| Compound | Space group | Case | Theory | Remark | Result | expt. |
|---|---|---|---|---|---|---|
| Pb3Zn3S2Se4 | P3m1, no. 156 | - | optB88-vdW | - | theoretical smallest direct gap 1.054 eV | - |
| Pb5SnSe6 | P-3m1, no. 164 | uniaxial ε_[0001] = +3%, ε_⊥ = 0 | r²SCAN | - | theoretical smallest direct gap 0.530 eV | - |
| In2P2SnO8 | P-3 | - | HSE06 | - | theoretical smallest direct gap 3.849 eV | - |
| Sr3Mg2P4 | C2/m, no. 12 | biaxially strained by +2% in the (100) plane, cell otherwise fixed | HSE06 | - | theoretical smallest direct gap 0.588 eV | - |
| CaGeC2O6 | R-3, no. 148 | using the CaSnC2O6 cell parameters | r²SCAN | - | theoretical smallest direct gap 4.091 eV | - |
| C2H6Hg | P21/c | +3.38% shear strain between [001] and [010] | HLE17 | - | theoretical smallest direct gap 5.181 eV | - |
| K4Na2SbBi | P-6m2, no. 187 | - | PBE0 | - | theoretical smallest direct gap 1.219 eV | - |
| C8H6I4 | P-1, no. 2 | - | TASK | - | theoretical smallest direct gap 3.159 eV | - |
| lanthanum stannate pyrochlore | - | ε_[001] = -1%, uniaxial | WC | - | theoretical smallest direct gap 2.741 eV | unstrained La2Sn2O7 (pyrochlore, Fd-3m): band gap = 4.5 eV |
| KMgIrCl6 | P312, no. 149 | - | HSE06 | - | theoretical smallest direct gap 3.935 eV; median energy of the optical transitions 10.71 eV | - |
| stibnite antimony trisulfide | Pnma, no. 62 | - | PBEsol+D3 | - | theoretical smallest direct gap 1.291 eV | smallest direct gap = 1.72 eV (single crystal, direct, optical absorption) |
| SiCl3 | R-3 | +2.25% shear strain between [1-100] and [11-20] | DD-r2SCANH | - | theoretical smallest direct gap 8.725 eV | - |
| Cu2PbSnSeTe3 | Ama2, no. 40 | using the Cu2CdSnSeTe3 cell parameters | vdW-DF-cx | - | theoretical smallest direct gap 0.580 eV | - |
| In2Ga4SeS5 | Cm, no. 8 | - | evGW@r2SCAN | - | theoretical smallest direct gap 2.507 eV | - |
| CuSc2AlO5 | P3m1, no. 156 | - | HSE06 | - | theoretical smallest direct gap 1.484 eV | - |
| InAlBP3 | Imm2, no. 44 | - | DSH | - | theoretical smallest direct gap 1.277 eV | - |
| ordered Ga0.75Al0.25Se0.75S0.25 | P3m1, no. 156 | under an applied pressure of 3 GPa | HSE06+D3(BJ) | - | theoretical smallest direct gap 2.280 eV; median energy of the optical transitions 6.042 eV | - |
| InF3 | R-3c | -3% biaxial strain in the (0001) plane, other dimensions held | LDA | - | theoretical smallest direct gap 3.923 eV | unstrained InF3 (R-3c): band gap = 8.2 eV |
| PbMgSe2 | P4/mmm, no. 123 | - | M06-SX | doubtful: the gap is so narrow that the bands may be crossed or inverted | theoretical smallest direct gap 0.672 eV | - |
| Na2BeSnP2 | P3m1, no. 156 | using the Na2BeGeP2 cell parameters | N12 | - | theoretical smallest direct gap 1.545 eV | - |
| RbMgIrCl6 | P312, no. 149 | - | HSE06 | - | theoretical smallest direct gap 3.935 eV; median energy of the optical transitions 10.74 eV | - |
| Sr2ZrPdO6 | Fm-3m, no. 225 | - | CAM-B3LYP | - | theoretical smallest direct gap 6.325 eV | - |
| ordered Cd0.5Zn0.5Se0.75Te0.25 | P3m1, no. 156 | - | PBEsol0 | - | theoretical smallest direct gap 1.338 eV | - |
| Ca2SbI | P3m1, no. 156 | - | GW (G₀W₀@PBE) | - | theoretical smallest direct gap 2.721 eV | - |